Task: estimate the HSE06 result for IrCo₂NiGa₄ (space group R3̄m).
Answer: near-Fermi-level density of states (DOS, window half-width ≈ 0.2 eV) 0.217 states/eV per atom, DOS spin polarization near E_F 5.04 % and maximum atom-resolved spin moment 1.546 Bohr magnetons

Task: estimate the HSE06 result for the (010) face of W₂NiB₂ (space group Immm) (6.8 Å thick film).
Answer: calculated bandgap 0.00 eV

Task: estimate the PET-OMAD-S (machine-learned potential) result for Al4HfZr2C6 (space group R-3m).
Answer: lowest ω_opt(Γ) (< 0 if imaginary) 93.33 cm⁻¹

Q: What does HSE06 give for Ga₇P₃AsSb₃ (space group P1)?
A: The calculated energy separation between the highest filled and lowest empty states is 0.078 eV.

Q: What does PET-OMat-S (machine-learned potential) give for NiSiO₃ (space group C2/c)?
A: The lowest ω_opt(Γ) (< 0 if imaginary) is 113.6 cm⁻¹.

Q: What does evGW0@PBEsol give for an isolated sheet of Bi₂STeI₂ (space group Pm) (layer number N = 1)?
A: The calculated minimum direct energy gap is 3.120 eV.

Q: What does SOGGA give for W₂TiMoTe₈ (space group P1)?
A: The near-Fermi-level density of states (DOS, window half-width ≈ 0.4 eV) is 0.488 states/eV per atom.

Q: What does r2SCAN give for the (100) face of Pd₈CuIn₂ (space group C2/m) (6.7 Å thick film)?
A: The average nearest-neighbor distance is 2.658 Å, the film thickness t from the outermost nuclear positions is 5.619 Å and the minimum atomic pair distance r_min is 2.612 Å.

Q: What does HSE06 give for CaZnTa₂N₂O₄ (space group I4̄2m)?
A: The excess enthalpy over a mechanical mixture of I4/mcm CaTaNO₂ and I4/mcm ZnTaNO₂ is -1.957 meV per atom.

Q: What does HSE12s give for the (112̄0) face of MgCdZn₃Te₅ (space group R3m) (8.8 Å thick film)?
A: The calculated minimum direct energy gap is 2.714 eV.

Q: What does MACE-MPA-0+D3(BJ) (machine-learned potential) give for a neutral vacant N site in GaAlNSb (space group Cc) (40-atom supercell, referenced to the pure elements)?
A: The defect formation enthalpy ΔH_f is 1.34 eV.

Q: What does r2SCAN give for Cl on the F site in SrAuF₄ (space group I4/mcm) (site fraction 1/16)?
A: The cell length a is 5.930 Å, the length of lattice vector c is 11.26 Å, the ⟨d_NN⟩ at the dopant site is 2.291 Å and the relative change in volume per atom is 3.895 %.